First-principles data

| crystal | space group | system | theory | remark | result |
|---|---|---|---|---|---|
| hydroxylated (0001) surface of α-Al₂O₃ at a bridging OH coverage of 15.3 nm⁻² | - | band of the O-H stretch of hydrogen-bonded OH bonded to two Al (the highest in wavenumber of 4 such; one mode per cell) at the reacting site after the step O-H* + (O)2HfCl2* → (O)3HfCl* + HCl (earlier: HfCl4 binds at O-H and loses Cl as HCl, then the grafted group loses Cl as HCl to another O-H), supercell cross-section 1.4 nm² | rev-vdW-DF2 | the product may have lower forms | mean length of the stretching bonds 0.969 Å |
| amorphous SiO2 with 4.1 OH per nm² | - | band of the O-H stretch of hydrogen-bonded OH bonded to Si (the highest in wavenumber of 3 such; one mode per cell) at the reacting site after the step O-H* + SiMe3(OMe) → O-SiMe2(OMe)* + CH4, 1.5 nm² cell | rev-vdW-DF2 | one small patch, and a learned potential made the glass; the product may have lower forms | mean length of the stretching bonds 0.992 Å |
| LiF(100) | - | ligand transfer F* + SiH4 → H* + SiH3F, which hands H to a top Li atom (originally bonded to 5 F), 1.18 nm² cell | r2SCAN+rVV10 | the product has a lower form | length of the new H-Li bond in the product 1.78 Å |
| platinum dialuminide (PtAl₂) | #225 | cadmium diffusion by exchange with a vacancy, substitutional on the Al site, paired with V_Al | RPBE on r2SCAN geometries | not checked against measurements | solute-vacancy binding energy (positive if they attract) 0.17 eV |
| Ga-Zn-O in the amorphous phase (Ga:Zn at. ratio 1:5) | - | H atom (of a hydroxyl; nearest O at 0.983 and 1.89 Å; its O has Zn at 1.95 Å (which has 4 O), Zn at 2.00 Å (4 O)) at interstitial H (charge +1; as a hydroxyl; nearest metals Zn at 2.4 Å, Zn at 2.6 Å, Zn at 3.1 Å, Ga at 3.1 Å and Zn at 3.1 Å) | LAK on r2SCAN geometries | such values missed their lab check, which had only other elements; a learned potential made the glass | quadrupole coupling C_Q of ²H 0.240 MHz; field-gradient asymmetry η 0.09 |
| formation of B(CH₂)(CH₃)₂ and CHF₃ from B(CH₃)₃ and CF₃ via gas-phase abstraction | - | - | ωB97X-D3(BJ) | - | reaction entropy at 298 K and 1 bar 3.0 J/(mol K); zero-point contribution to the reaction enthalpy 2.5 kJ/mol |
| non-crystalline Y₂Si₂O₇ | - | one Ar atom, at one cell's bottleneck, in a ring of 2 Y, 3 Si and 5 O atoms, centred 1.6 Å from the nearest atom of the undisturbed glass, closest contact Ar to O 2.55 Å, at the transition state | r2SCAN+rVV10 | a learned potential made the glass; bonds of the glass change; a lower path may be missing | harmonic wavenumber of the guest with the glass held still (highest mode) 290 cm-1; harmonic wavenumber of the guest with the glass held still (2nd highest mode) 240 cm-1 |
| C | Fd-3m | Tc on C's site, charge +1, spin 1, about Td symmetry, nucleus: C with 4 C at 1.52 to 1.54 Å, 5.06 Å from the atom with the most spin, mean of 12 alike | HSE06 | - | principal ¹³C hyperfine value (smallest in size) 0.43 MHz; principal ¹³C hyperfine value (middle in size) 0.54 MHz; principal ¹³C hyperfine value (largest in size) 0.99 MHz; core-polarization part of the isotropic ¹³C hyperfine coupling -0.04 MHz |
| freestanding (101)-oriented tetragonal Hf₀.₅Zr₀.₅O₂ (P42/nmc) thin film with a thickness of 6 cation layers | - | indexed on a 3.6 × 3.6 × 5.2 Å cell, Hf and Zr in alternate planes, with 2 H2O taken up on each face, doped with 1 Ge for Hf per 45 Å² cell, dopants in the outermost cation layer at the face with the higher vacuum level before doping | LDA on r2SCAN+rVV10 geometries | the same calculation in r2SCAN+rVV10 missed its lab check | segregation energy from the film's middle (negative if favorable) -0.157 eV per Ge |
| Rh₆₅Ta₃₅ (amorphous) | - | generated by the melt-quench method, ionic motion neglected | LDA + Kubo-Greenwood on PBEsol geometries | the same calculation in r2SCAN missed its lab check on glasses; a learned potential made the glass | residual resistivity 164 μΩ cm |
| bimolecular gas-phase exchange TaH₃F₂ + SiH₄ → TaH₄F + SiH₃F | - | - | transition-state theory with Eckart tunneling on ωB97M-V//ωB97X-D3(BJ) | not checked against measurements | log10 of the reaction probability per collision (100 °C, high-pressure limit) -18.2; log10 of the reaction probability per collision (200 °C, high-pressure limit) -15.3; log10 of the reaction probability per collision (300 °C, high-pressure limit) -13.4; log10 of the reaction probability per collision (400 °C, high-pressure limit) -12.0 |
| Ag(111) with no preadsorbed species | - | band of the rock of CH3 bonded to Si (the highest in wavenumber of 3 such; 3 modes per cell) at the reacting site after the step SiMe3(NMe2) → SiMe3* + NMe2*, supercell cross-section 1.2 nm² | r2SCAN+rVV10 | such values missed their lab check in r2SCAN+rVV10; the product may have lower forms | harmonic wavenumber (intensity-weighted mean) 829 cm-1; harmonic wavenumber with D in place of H 671 cm-1 |
| monoclinic zirconium(IV) oxide | #14 | Ag_Zr center, charge +2, spin 1/2, about C1 symmetry, nucleus: O with 1 Ag at 2.06 Å and 3 Zr at 2.19 to 2.38 Å, 2.72 Å from the atom with the most spin | DD-PBE0 on HSE06 geometries | a lower, rearranged state exists | isotropic ¹⁷O hyperfine coupling a -4.82 MHz; axial ¹⁷O hyperfine coupling b (A∥ = a + 2b) -5.34 MHz; quadrupole coupling eQVzz/h of ¹⁷O -7.88 MHz; net spin on the atom (in its Voronoi cell) 0.034 electrons |
| In-Ga-O in the amorphous phase (In:Ga at. ratio 1:5) | - | Ga atom (bonded to 4 O; 3.71 Å from the defect) at an O vacancy (charge +2; the missing O was bonded to 1 In and 2 Ga; nearest metals Ga at 1.9 Å, In at 2.2 Å, Ga at 2.3 Å, Ga at 3.2 Å and Ga at 3.3 Å) | r²SCAN | such values missed their lab check; a learned potential made the glass | quadrupole coupling C_Q of ⁷¹Ga -22.1 MHz; field-gradient asymmetry η 0.47 |
| MgZnSe2 | P-4m2 | Zr on Zn's site, an ordered alloy, in the growth that favours it most, with chemical potentials relative to the elements of -1.59 eV for Zr and -0.04 eV for Zn | r2SCAN+rVV10 with HSE06 band edges | not checked against measurements | formation energy with Fermi level at valence band top (charge +2) -1.60 eV; formation energy with Fermi level at valence band top (charge +1) -0.03 eV; formation energy with Fermi level at valence band top (charge 0) 2.57 eV; formation energy with Fermi level at valence band top (charge -1) 5.71 eV; formation energy with Fermi level at valence band top (charge -2) 9.31 eV; formation energy with Fermi level in mid gap 1.34 eV |
| gaseous P(NEtMe)2(OH) | - | name: bis(ethylmethylamino)(hydroxy)phosphine | B2GP-PLYP-D3(BJ)//ωB97X-D3(BJ) | not checked against measurements | vertical ionization energy 7.79 eV; adiabatic ionization energy 7.02 eV |